Simulation summary

| Compound | Case | Theory | Remark | Transition level above valence band of GaN (0/-1) [eV] |
|---|---|---|---|---|
| an N dangling bond (backed by three Ga) with added F near the interface of Al2O3 on GaN(0001) | 1.3 Å into the GaN from interface 2, the N face, (000-1), of GaN against Al2O3 | hybrid DFT (HSE06) | one site in one model; a lower structure may be missing; the passivant doesn't stay bonded at the defect; the defect moves or rebonds away from this site; this method missed its lab check | 1.29 |